At the transition-state theory on HSE06-D3(BJ)//r2SCAN+rVV10 level, the reaction Cl* + HfCp(NMe2)3 → NMe2* + Hf(C5H5)Cl(NMe2)2 (HfCp(NMe2)3 = (cyclopentadienyl)tris(dimethylamido)hafnium) on chlorinated monoclinic HfO2(-111), with 2.3 terminal Cl and 6.9 bridging Cl per nm² (1.31 nm² cell, gas at 10 Pa) (remark: not checked against measurements; includes the strain of a crowded layer) shows an Arrhenius-form activation energy for release of the gaseous product from the surface at 250 °C of 0.81 eV and a log10(k_des/s⁻¹) of the gaseous product at 250 °C of 10.2.

At the transition-state theory on HSE06-D3(BJ)//r2SCAN+rVV10 level, the reaction C6H15Si* + H2O → C6H16OSi + H* at a full inhibitor layer of butyl(dimethylamino)dimethylsilane (bound by SiMe2(nBu)(NMe2) + H* → SiC6H15* + C2H7N; 2.1 per nm²) on amorphous SiO2 with 4.1 OH/nm² (1.45 nm² cell, gas at 10 Pa) (remark: r2SCAN+rVV10 missed its lab check on layers' densities and losses; one patch of a glass that a learned potential made; the slab has a lower form) shows an Arrhenius-form activation energy for release of the gaseous product from the surface at 250 °C of 1.08 eV and a log10(k_des/s⁻¹) of the gaseous product at 250 °C of 8.5.